compound & symmetry & case & theory & remark & result & measured \\
\hline
Na2AuCoO4 & Pm & - & DFT-HSE06 & - & net magnetization 0.00 μB per atom & - \\
monoclinic In6NP3As2 & No. 6 & - & MS0 & doubtful: it includes the strain energy of another functional's geometry & ΔHf -0.12 eV atom⁻¹ & - \\
orthorhombic NaSn2Te3 & No. 71 & - & DFT (LDA) & - & density of states within about 0.2 eV of the Fermi energy 0.483 states/eV per atom & - \\
tetragonal La2Lu2SiGeO & No. 107 & - & BEEF-vdW & - & density of states within about 0.4 eV of the Fermi energy 0.755 states/eV per atom & - \\
cubic CaMgCo4 & No. 216 & - & SevenNet-0 (machine-learned potential) & - & lowest zone-centre optic mode frequency (negative when imaginary) 130.0 cm⁻¹ & - \\
orthorhombic Y2HfO5 & No. 63 & - & DFT-r2SCAN & - & distance from Hf to its farthest first-shell neighbor 2.162 angstrom & - \\
GaAl7P2As6 & Pm & -2% biaxial strain in the (100) plane & DFT (LDA) & - & theoretical band gap 1.12 eV & - \\
tetragonal Rb2CrCl2Br2 & No. 139 & alternating spin-up and spin-down (101) planes & MVS & - & density of states within about 0.4 eV of the Fermi energy 0.251 states/eV per atom; max. atomic spin moment ms 3.781 μ_B & - \\
PuRh3 & Pm-3m & +2.4% biaxial strain in the (111) plane & r2SCAN+SOC & - & density of states within about 0.2 eV of the Fermi energy 2.698 states/eV per atom; ⟨vF⟩ 1.173 10⁵ m/s; strain-induced change in total energy 16.61 meV/atom; mean in-plane stress (negative in compression) 6.663 GPa & - \\
hexagonal iron(II) sulfide (FeS) & No. 187 & at 3 GPa & DFT-PBEsol & not the ground state & net magnetization 1.02 μB per atom & - \\
orthorhombic iridium monophosphide (IrP) & No. 62 & - & DFT-r2SCAN & - & ΔHf -0.44 eV atom⁻¹ & - \\
Cu2FeAlO4 & P-3m1 & - & DFT-PBEsol & - & a-axis length 2.822 angstrom; lattice parameter c 11.38 angstrom; density ρ 5.796 g/cm³; mean NN distance 1.860 angstrom; shortest Fe–neighbor distance in the first coordination shell 1.920 angstrom; distance from Fe to its farthest first-shell neighbor 1.920 angstrom & - \\
orthorhombic MoAu5 & No. 65 & - & DFT-HSE06 & not the ground state & theoretical band gap 0.00 eV & - \\
trigonal ordered In0.625Ga0.375Te & No. 156 & - & r2SCAN+D3(BJ) & - & hole conductivity effective mass (directional harmonic mean) 0.230 m_0 & - \\
cubic MgBe3Po4 & No. 215 & - & PET-MAD-S 1.6+D3(BJ) (machine-learned potential) & - & ΔHf -0.20 eV atom⁻¹ & - \\
trigonal zinc thioaluminate (ZnAl2S4) & No. 164 & - & HSE06+D3 & - & theoretical band gap 1.57 eV & ZnAl2S4 (spinel, Fd-3m): band gap 3.42 eV \\
cubic tin dioxide & No. 205 & [110], [001] shear strain component = +3.38% & HSE12s & - & theoretical band gap 2.99 eV & SnO2 (P42/mnm): band gap 3.5 eV (n-type electrode) \\
NbNi3 & Pmmn & -3% uniaxial strain along [100], other dimensions held & DFT-HSE06 & - & theoretical band gap 0.00 eV & - \\
tetragonal Pb4CdS4Te & No. 87 & under uniaxial strain of -0.5% in the [100] direction & DFT-HSE06 & - & volume per atom 27.1 Å^3/atom & - \\
ZrICl & P-1 & - & rVV10 & - & bulk modulus 30 GPa & - \\
AuPd2CuSn2 & P3m1 & - & DFT-r2SCAN & - & a-axis length 4.530 angstrom; lattice parameter c 5.746 angstrom; density ρ 11.56 g/cm³; mean NN distance 2.722 angstrom; distance from Cu to its farthest first-shell neighbor 3.409 angstrom & - \\
orthorhombic Cr4FeIr4 & No. 44 & - & DFT (LDA) & doubtful: it includes the strain energy of another functional's geometry & ΔHf -0.05 eV atom⁻¹ & - \\
Ru3Pt2NiAl2 & P4/mmm & - & DFT-r2SCAN & - & density of states within about 0.2 eV of the Fermi energy 0.922 states/eV per atom & - \\
monoclinic Zr3S3Se2Te & No. 8 & biaxially strained by -1.5% in the (001) plane & rev-vdW-DF2 & - & volume per atom 24.4 Å^3/atom & - \\
tetragonal iron oxyfluoride (FeOF) & No. 92 & - & OFR2 & not the ground state & density of states within about 0.4 eV of the Fermi energy 0.725 states/eV per atom; degree of spin polarisation around EF -48.09 %; max. atomic spin moment ms 3.984 μ_B & FeOF (P42/mnm): ordered moment 4.8 μB (for Fe, 4.2 K) \\
alpha-O & C2/m & at 3 GPa & HSE06+D3 & - & average electron effective mass 1.58 m_0 & - \\
BiSbTe3 & - & ultrathin sheet & DFT-PBEsol & - & electron affinity (EA) 4.38 eV & - \\
tetragonal ZrIrGa5 & No. 123 & biaxially strained by -1% in the (001) plane & MACE-MPA-0 (machine-learned potential) & - & strain-induced change in total energy 1.829 meV/atom; mean in-plane stress (negative in compression) -1.698 GPa & - \\
SiO2 & P212121 & -0.5% biaxial strain in the (001) plane & DFT-PBEsol & - & hole conductivity effective mass (directional harmonic mean) 1.818 m_0; strain-induced change in total energy 0.291 meV/atom; mean in-plane stress (negative in compression) -0.201 GPa & - \\
PbMg7S6Se2 & P3m1 & on the lattice of CdMg7S6Se2 & r2SCAN+rVV10 & - & average electron effective mass 1.23 m_0 & - \\
monoclinic FePt3Ni8 & No. 10 & - & PBEsol+DMFT & - & max. long-lived d moment (PM state) 2.642 μ_B; instantaneous d-shell moment (maximum over sites) 2.853 μ_B & - \\
hexagonal YHgPb & No. 186 & - & DFT-PBEsol & - & ΔHf -0.40 eV atom⁻¹ & - \\